## amorphous In-Zn mixed oxide with a molar In-to-Zn ratio of 2:1, In atom (bonded to 6 O at 2.13 to 2.26 Å), pristine structure from quench run 3
r²SCAN results
remark: such values missed their lab check, which had only other elements; a learned potential made the glass; the sign means little, as η is near 1
¹¹⁵In NMR quadrupolar coupling parameter C_Q: -90 MHz
quadrupolar asymmetry parameter ηQ: 0.94

## amorphous In-Ga-Zn-O (In:Ga:Zn = 2:1:3), In atom (neighbours O at 2.06, 2.09, 2.21, 2.36 and 2.41 Å; H at 1.86 Å; nearest metal Zn at 3.11 Å; 1.86 Å from the defect) at interstitial H (charge -1; as H on metal; nearest metals In at 1.9 Å, In at 2.5 Å, In at 2.5 Å, Zn at 2.5 Å and Ga at 2.7 Å)
LAK on r²SCAN geometries results
remark: such values missed their lab check, which had only other elements; a learned potential made the glass; usually not the lowest form at this charge
¹¹⁵In NMR quadrupolar coupling parameter C_Q: 338 MHz
quadrupolar asymmetry parameter ηQ: 0.51

## amorphous In-Ga mixed oxide with a molar In-to-Ga ratio of 3:1, In atom (bonded to 5 O; 3.62 Å from the defect) at interstitial H (charge +1; as a hydroxyl; nearest metals Ga at 2.4 Å, In at 2.6 Å, In at 2.7 Å, In at 2.8 Å and In at 3.1 Å)
LAK on r²SCAN geometries results
remark: such values missed their lab check, which had only other elements; a learned potential made the glass
¹¹⁵In NMR quadrupolar coupling parameter C_Q: 299 MHz

## amorphous In-Ga oxide (In:Ga = 2:1), In atom (neighbours O at 2.09, 2.16, 2.16, 2.30 and 2.33 Å; H at 1.80 Å; nearest metal Ga at 3.06 Å; 1.8 Å from the defect) at an O vacancy holding one H (charge -1; as H on metal; the missing O was bonded to 2 In and 2 Ga; nearest metals In at 1.9 Å, Ga at 2.1 Å, In at 2.2 Å, Ga at 2.3 Å and Ga at 3.4 Å)
LAK on r²SCAN geometries results
remark: such values missed their lab check, which had only other elements; a learned potential made the glass; it may ionize in a larger cell; metals trap two of the electrons, and in HSE06 such forms are almost never as stable as charge +1; includes a lasting rearrangement of the glass
¹¹⁵In NMR quadrupolar coupling parameter C_Q: -277 MHz
quadrupolar asymmetry parameter ηQ: 0.44

## amorphous In-Ga-Zn-O (In:Ga:Zn = 1:4:1), In atom (bonded to 5 O; 2.97 Å from the defect) at interstitial H (charge -1; as a hydroxyl; nearest metals Ga at 2.4 Å, Ga at 2.7 Å, In at 2.8 Å, In at 3.0 Å and Ga at 3.1 Å)
r²SCAN results
remark: such values missed their lab check, which had only other elements; a learned potential made the glass; metals trap two of the electrons, and in HSE06 such forms are almost never as stable as charge +1; the sign means little, as η is near 1
¹¹⁵In NMR quadrupolar coupling parameter C_Q: 138 MHz
quadrupolar asymmetry parameter ηQ: 0.95

## amorphous In-Ga-Zn oxide (In:Ga:Zn = 2:3:1), In atom (bonded to 5 O; 3.19 Å from the defect) at an O vacancy (charge +2; the missing O was bonded to 2 In, 1 Ga and 1 Zn; nearest metals In at 2.1 Å, Ga at 2.2 Å, In at 2.3 Å, Zn at 2.6 Å and In at 3.2 Å)
r²SCAN results
remark: such values missed their lab check, which had only other elements; a learned potential made the glass
¹¹⁵In NMR quadrupolar coupling parameter C_Q: 243 MHz
quadrupolar asymmetry parameter ηQ: 0.44

## amorphous In-Zn mixed oxide with a molar In-to-Zn ratio of 1:1, In atom (bonded to 6 O; 2.56 Å from the defect) at interstitial H (charge +1; as a hydroxyl; nearest metals In at 2.6 Å, In at 2.6 Å, In at 2.8 Å, Zn at 2.9 Å and Zn at 3.1 Å)
r²SCAN results
remark: such values missed their lab check, which had only other elements; a learned potential made the glass
¹¹⁵In NMR quadrupolar coupling parameter C_Q: -235 MHz
quadrupolar asymmetry parameter ηQ: 0.25

## amorphous In-Zn oxide (In:Zn = 1:5), In atom (bonded to 6 O; 3.55 Å from the defect) at an O vacancy holding one H (charge -1; as H on metal; the missing O was bonded to 4 Zn; nearest metals Zn at 1.7 Å, Zn at 1.8 Å, Zn at 1.9 Å, Zn at 2.1 Å and Zn at 3.2 Å)
r²SCAN results
remark: such values missed their lab check, which had only other elements; a learned potential made the glass; it may ionize in a larger cell; metals trap two of the electrons, and in HSE06 such forms are almost never as stable as charge +1
¹¹⁵In NMR quadrupolar coupling parameter C_Q: 206 MHz
quadrupolar asymmetry parameter ηQ: 0.77